rutile TiO2–HfO2 with (101) superlattice ordering, 1/1 cation-layer stacking, stress-free Pc structure, axes of the ideal rutile cell; PBEsol (remark: the same calculation in PBEsol on the r2SCAN+rVV10 structure missed its lab check); optical dielectric constant along the a axis 5.47; optical dielectric constant along the b axis 5.63; ε∞ along c 6.36
TaN (tantalum mononitride) [P-6m2, no. 187], WC structure, (0001) biaxial tension, equal in-plane strains, zero out-of-plane normal stress; r2SCAN; through-thickness strain at 0.8% equibiaxial strain -0.3 %; through-thickness strain at 2% equibiaxial strain -0.7 %; through-thickness strain at 4% equibiaxial strain -1.2 %; through-thickness strain at 6% equibiaxial strain -1.8 %; through-thickness strain at 8% equibiaxial strain -2.2 %; through-thickness strain at 10% equibiaxial strain -2.6 %
Sn in place of Nb at the 180° domain wall on (11-20) in R3c LiNbO3, the Y wall, charge -1, defect at (0, 0, 0) of the non-polar parent's rhombohedral cell, one defect per 82 Å² of wall; r2SCAN+rVV10 (remark: not checked against measurements; uncorrected for its images' field, which can attract the wall); trapping energy of the defect at the domain wall, positive if attractive 0.143 eV; absolute energy difference between the two domains 0.000 eV
amorphous In-Ga-Zn-O (In:Ga:Zn = 1:3:6), Zn atom (bonded to 4 O; 2.64 Å from the defect) at interstitial H (charge +1; as a hydroxyl; nearest metals Zn at 2.4 Å, Zn at 2.5 Å, Zn at 2.5 Å, Zn at 2.6 Å and Ga at 2.8 Å); r2SCAN (remark: not checked against measurements; a learned potential made the glass; without the cell's charged background, about 0.2 eV higher per unit of positive charge; with the core hole its sign may differ); initial-state Zn 1s core-level binding energy shift relative to the Zn average in the defect-free film 0.24 eV; change in the atom's initial-state Zn 1s binding energy on introducing the defect 0.52 eV
amorphous indium-gallium oxide (1:2 In:Ga), Ga atom (bonded to 4 O at 1.80 to 1.88 Å), defect-free, melt-quenched sample 2; r2SCAN with semicore states (remark: such values missed their lab check; a learned potential made the glass; the sign means little, as η is near 1); ⁷¹Ga quadrupolar coupling constant C_Q -13.1 MHz
GaN (gallium(III) nitride), Cl substituting for N (ClN), charge +2, atom: N with 4 Ga at 1.89 to 1.97 Å, 3.3 Å from the defect; PBEsol ΔSCF on r2SCAN geometries (remark: such values missed their lab check); N 1s core-level shift (CLS) referenced to the ideal bulk crystal 0.91 eV
Ni (nickel), substitutional Fe (FeNi); RPBE; solute local moment 2.8 μ_B; defect-induced magnetic moment change ΔM 2.1 μ_B
amorphous indium-zinc oxide (2:1 In:Zn), In atom (bonded to 5 O and 1 H; to 6 O without the defect; 1.90 Å from the defect) at an O vacancy holding one H (charge -1; as H on metal; the missing O was bonded to 3 In and 1 Zn; nearest metals Zn at 1.8 Å, In at 1.8 Å, In at 2.2 Å, Zn at 2.9 Å and In at 3.2 Å); r2SCAN (remark: such values missed their lab check, which had only other elements; a learned potential made the glass; it may ionize in a larger cell; metals trap two of the electrons, and in HSE06 such forms are almost never as stable as charge +1); ¹¹⁵In quadrupolar coupling constant C_Q 123 MHz; electric field gradient asymmetry parameter 0.55
perovskite SrHfO3 with 1 Hf replaced by Mg and 2 Sr by La in a supercell of 8 formula units, lowest-energy config. found, stress = 0, SG P1, pseudocubic a ≤ b ≤ c, single domain, 0 K, const. strain; PBEsol (remark: not checked against measurements); dielectric constant along a between fields of ±1 MV/cm 29.1; a-axis polarisation induced by a field of 1 MV/cm in the less polarisable sense 2.49 μC/cm²; volumetric energy density on charging to 1 MV cm⁻¹ in the dielectrically stiffer sense along a 1.24 J/cm³; change in a-axis polarization from 0 to 1 MV/cm for the field polarity with the larger response 2.49 μC/cm²; stored energy density ∫E dP from 0 to 1 MV/cm along a, in the softer sense 1.25 J/cm³
wurtzite ZnO doped with 25% Ca on the cation sites, (0001) film, εxx = εyy = 0%, single SQS cell (Zn36Ca12O48); PBEsol (remark: not checked against measurements); static k value perpendicular to the c-axis at fixed strain 9.07; static dielectric constant along c at fixed strain 11.02
isolated neutral Co–Pb atom pair, energies in the center-of-mass system, collision at zero impact parameter, lowest state found; scalar-relativistic MP2 (remark: not checked against measurements; lacks spin-orbit coupling, which matters here); distance of closest approach at 100 eV 1.144 Å
Ge-Si bond breaking by F⁻(aq) in SiGe modeled as a GeF3-SiH3 cluster, 3 additional explicit water molecules, 1 M etchant, associative mechanism; LC-ωPBE-D3(BJ)/SMD//B3LYP-D4 (remark: this method missed its lab check; ωB97M-V's barriers for Ge and SiGe are far above those from measured etch rates); Gibbs energy of activation at 25 °C taken as the largest increase from the reactants or any preceding minimum 163.4 kJ/mol; log10 of the reaction rate per bond in 1/s from the Eyring equation at 25 °C with 1 M etchant -15.8
HMe-amd adsorbed on Al/Sc-terminated Al3Sc(111), HMe-amd: N,N'-dimethylacetamidine; r2SCAN+rVV10//rev-vdW-DF2 (remark: the same calculation in rev-vdW-DF2 missed its lab check on binding energies); free energy of adsorption with harmonic vibrational contributions at 200 °C and 10 Pa -0.32 eV; free energy of adsorption with harmonic vibrational contributions at 300 °C and 10 Pa 0.00 eV; free energy of adsorption with harmonic vibrational contributions at 400 °C and 10 Pa 0.31 eV
monoclinic HfO2 [P21/c], interstitial Ru, charge +1, spin 1/2, about Ci symmetry, nucleus: Hf with 7 O at 2.03 to 2.28 Å, 3.3 Å from the atom with the most spin, mean of 2 alike; HSE06 (remark: hardly checked against measurements for such a metal; the isotropic part lacks core polarization); principal component of A(¹⁷⁷Hf) with the smallest absolute value -1.08 MHz; intermediate-magnitude principal value of the ¹⁷⁷Hf hyperfine tensor -1.22 MHz; largest-magnitude principal value of the ¹⁷⁷Hf hyperfine tensor -1.37 MHz
4H-silicon carbide [P63mc, no. 186], Cl-vacancy pair (ClC–VSi), 4H polytype, charge 0, spin 1/2, on the hexagonal site of C and the quasi-cubic site of Si, about C1 symmetry, nucleus: C with 3 Si at 1.79 to 1.80 Å, 3.37 Å from the atom with the most spin; PBEsol on HSE06 geometries; A_iso(¹³C) 32.9 MHz; dipolar ¹³C hyperfine coupling constant T (A∥ = a_iso + 2T) 19.2 MHz; spin density integrated over the atom's Voronoi cell 0.216 electrons
Ir(211) slab with a HCOO adsorbate layer, supercell area of 1.09 nm²; RPBE//rev-vdW-DF2; integral formation energy per adsorbate at 8.2 nm⁻² coverage, vs. H2O(g), CH4(g) and H2(g) 2.43 eV; integral formation energy per adsorbate at 9.1 nm⁻² coverage, vs. H2O(g), CH4(g) and H2(g) 2.70 eV; integral formation energy per adsorbate at 11.0 nm⁻² coverage, vs. H2O(g), CH4(g) and H2(g) 3.03 eV